Calculated properties

GGA-PBEsol predicts that CdZn4S4Te [R3m, No. 160] has a cell volume per atom of 21.9 Å^3/atom.
HSE predicts that Ca2HgF6 [Immm, No. 71] ((001) in-plane biaxial strain of +2.4%) has a calculated minimum direct band gap of 5.165 eV.